Computed values

crystal, symmetry, system, theory, remark, result
La_Ta in a-Ta50N32O18, -, "sample mean, one value per site", r²SCAN, a learned potential made the glass, Bader charge of La 1.44 e; Bader region volume of the La atom 16.7 Å³; μ(La) 0 μ_B; shortest interatomic distance from La 2.31 Å
NbN, P-6m2, "vacancy-mediated La diffusion, substituting for Nb, as a complex with a vacant Nb site", r²SCAN, -, net Bader charge of the La atom in the transition state 1.48 e; magnetic moment of La at the transition state 0 μ_B; relaxation volume ΔV_rel at the transition state 8.8 Å³; minimum La-N distance at the transition state 2.33 Å; minimum La-Nb distance at the transition state 2.93 Å